DFT results

[r²SCAN] nickel monosilicide [Pnma], S bound to the Si vacancy, S coordination: 6 Ni + 2 Si: d_min(S-Ni) = 2.19 Å, d_min(S-Si) = 2.76 Å, off-center displacement of S from the vacancy at the nearest ideal Si site = 0.08 Å
[r²SCAN] Σ5 (310)[001] symmetric tilt GB in CsCl-type NiAl with S on Al sites, solute coverage 3.86 atoms/nm² (remark: the solute changed the boundary's structure): closest S-Ni approach = 2.28 Å, closest S-Al approach = 2.47 Å, q_Bader(S solute) = -1.07 e, solute-induced expansion normal to the boundary (relative to the clean boundary) = -0.06 Å